Computed values

| compound | symmetry | case | method | remark | result |
|---|---|---|---|---|---|
| MgY₂Rh₄P₃ | #21 | - | GGA-PBEsol | doubtful: it relaxed to a cell whose proportions differ from the given one's by over 8% | density of states within about 0.4 eV of the Fermi level 0.451 states/eV per atom |
| TiV₃In₂C₂ | #156 | neutral vanadium-site vacancy (v(V)) (site 1 of 3), periodic cell with 32 atoms | BEEF-vdW | - | density of states within about 0.4 eV of the Fermi level 0.616 states/eV per atom |
| Y3Fe2Ge7 | P2/m | - | HSE | - | density of states within about 0.4 eV of the Fermi level 0.424 states/eV per atom |
| fluorite-type AuIn₂ | - | lutetium substituting for indium (LuIn), 1 out of 16 | PBEsol+U | - | density of states within about 0.4 eV of the Fermi level 0.355 states/eV per atom |
| Mn3GeSn2 | P6/mmm | - | DFT-LDA | - | density of states within about 0.4 eV of the Fermi level 0.875 states/eV per atom; spin polarisation near the Fermi level 4.33 %; largest spin moment on one atom 2.256 μB |
| TiNb4C4 | I4/m | B substituting for C, 1 in 16 | HSE | - | density of states within about 0.4 eV of the Fermi level 0.303 states/eV per atom |
| Ti₃VFe₄ | #123 | manganese substituting for iron (Mn(Fe)) (8-fold site), 1 out of 16 | r²SCAN | doubtful | density of states within about 0.4 eV of the Fermi level 0.651 states/eV per atom; spin polarisation near the Fermi level -4.51 %; net spin moment of the cell 8.623 μB; largest spin moment on one atom 2.288 μB |
| RhCo₂Ni₃Al₆ | #38 | neutral rhodium on the cobalt site (RhCo) (site 1 of 2), periodic cell with 24 atoms | BEEF-vdW | - | density of states within about 0.4 eV of the Fermi level 0.466 states/eV per atom |
| La₂AsTe | #160 | iodine substituting for tellurium (ITe), 1 out of 13 | optB88-vdW | - | density of states within about 0.4 eV of the Fermi level 0.539 states/eV per atom |
| D019 WIr3 | P63/mmc | - | DFT-LDA | - | density of states within about 0.4 eV of the Fermi level 0.562 states/eV per atom |
| TiMn₂Al | #123 | - | r2SCAN+rVV10 | doubtful | density of states within about 0.4 eV of the Fermi level 0.553 states/eV per atom; spin polarisation near the Fermi level -32.02 %; largest spin moment on one atom 2.581 μB |
| epsilon-tricobalt nitride | - | phosphorus substituting for nitrogen (PN), 1 out of 6 | HSE12 | doubtful: the cell isn't fully relaxed | density of states within about 0.4 eV of the Fermi level 0.131 states/eV per atom; spin polarisation near the Fermi level 27.67 %; net spin moment of the cell 40 μB; largest spin moment on one atom 2.360 μB |
| Hf₃ZrN₂ | #12 | neutral interstitial hydrogen atom (Hᵢ), periodic cell with 36 atoms | mBEEF | - | density of states within about 0.4 eV of the Fermi level 0.597 states/eV per atom |
| Sc₃CoIn₂ | #123 | - | mBEEF | - | density of states within about 0.4 eV of the Fermi level 0.450 states/eV per atom; spin polarisation near the Fermi level -12.91 %; largest spin moment on one atom 1.437 μB |
| B2 IrAl | #221 | - | HSE12 | - | density of states within about 0.4 eV of the Fermi level 0.142 states/eV per atom |
| SrNi₄SbAs₂ | #123 | neutral nickel on the arsenic site (NiAs), periodic cell with 32 atoms | r²SCAN | - | density of states within about 0.4 eV of the Fermi level 0.752 states/eV per atom |
| Ca₆Au₅Cu | #65 | neutral calcium on the gold site (CaAu) (site 1 of 3), periodic cell with 36 atoms | r2SCAN+SOC | - | density of states within about 0.4 eV of the Fermi level 0.559 states/eV per atom |
| ZrSe | #194 | - | r2SCAN+SOC | - | density of states within about 0.4 eV of the Fermi level 0.372 states/eV per atom |
| Sc₂MoGa₅ | #107 | neutral scandium-site vacancy (VSc), periodic cell with 32 atoms | HSEsol | - | density of states within about 0.4 eV of the Fermi level 0.272 states/eV per atom |
| NbWS₂Se₂ | #156 | neutral tungsten interstitial (Wᵢ), periodic cell with 48 atoms | MS1 | - | density of states within about 0.4 eV of the Fermi level 0.435 states/eV per atom |
| LaCeIr₂Ga₆ | #38 | - | WC | - | density of states within about 0.4 eV of the Fermi level 1.258 states/eV per atom |
| Sr4Pt2Cu6PbAs7 | Cm | middle pair | rev-vdW-DF2 | - | density of states within about 0.4 eV of the Fermi level 0.364 states/eV per atom |
| EuHgSnS4 | Ama2 | Ag substituting for Hg, 1 in 4 | GGA-PBEsol | - | density of states within about 0.4 eV of the Fermi level 1.286 states/eV per atom; spin polarisation near the Fermi level 99.65 %; net spin moment of the cell 27 μB; largest spin moment on one atom 6.673 μB |
| Ta₄SeS₇ | #6 | - | rev-vdW-DF2 | doubtful: the cells may differ in a second way, such as a distortion that only some of them made, so their differences needn't come from the stated change | density of states within about 0.4 eV of the Fermi level 0.519 states/eV per atom; energy of mixing from TaSe2 and TaS2 in the R3m structure 1.907 meV/atom |